Computed values

r²SCAN+D3(BJ) run on Hg4Mg2Se5S (space group Cm, #8) (remark: doubtful: it includes the strain energy of another functional's geometry) finished: mixing energy relative to MgHg2S3 and MgHg2Se3 in the Cmc21 structure = -4.719 meV per atom